Calculations on NaLiTeO4 (I-4) (+1.6% uniaxial strain along [110]) with GW (G0W0 from HSE06) yield a calculated band gap of 6.87 eV.

With MACE-MPA-0 (machine-learned potential), we obtain for B₂S₃ (Cmc2₁) (remark: without LO-TO splitting) an ω_max(Γ) of 666 cm-1.